When Cs3 Sb4 Sn2 Ta6 in #12 is calculated with r²SCAN+rVV10, the enthalpy of formation is -0.3 eV per atom.
When H2 N2 Ta1 in #160 is calculated with r²SCAN+rVV10, the enthalpy of formation is -0.7 eV per atom.